Calculated properties

Sc at the Σ5 (310)[001] symmetric tilt grain boundary in bcc Mo, one solute atom per 0.78 nm² by PBEsol (remark: the same calculation in r2SCAN missed its lab check) => solute segregation energy to the lowest-energy site from a substitutional site in bulk Mo (negative if bound) -0.29 eV
the aqueous cleavage of the Si-C bond of SiF-CH2 at a corner of the cage Si4(CH2)6, whose other corners bear H (a cluster model of SiC) by water, 3 further explicit waters, in pure water, an alternative to the lowest path found, associative path by PBE0-D3(BJ)/SMD//B3LYP-D4 (remark: this method missed its lab check) => effective activation Gibbs energy at 25 °C (maximum rise above the lowest preceding minimum, reactants included) 192.8 kJ mol⁻¹